Q: What does MACE-MPA-0 (machine-learned potential) give for CuPtAl2 in #65?
A: The lowest optical phonon at the zone centre (negative if imaginary) is 67.71 cm⁻¹.

Q: What does r²SCAN give for CaIn2PbIBr5 in #1?
A: The calculated band gap is 3.2 eV.